r²SCAN predicts that Ni₈Cd₂Zn₅Al₂ in I4/mmm, no. 139 has a K0 of 144 GPa.